Computed values

Task: estimate the DFT-HSE06 result for a complex of a substitutional aluminum impurity at the zirconium site and a substitutional germanium impurity at the zirconium site in baddeleyite (zirconium oxide) (charge 0, spin 1/2, about C1 symmetry, nucleus: O with 1 Al at 1.96 Å and 2 Zr at 2.02 to 2.04 Å, 2.5 Å from the atom with the most spin) (remark: a lower, rearranged state exists).
Answer: p-projected spin magnetization within the atom's PAW sphere 0.038 electrons